DFT results

Crystal & Space group & System & Method & Volume [Å^3/atom] \\
\hline
YScSi2O7 & C2 & +3% biaxial strain in the (010) plane & DFT-PBEsol & 12.4 \\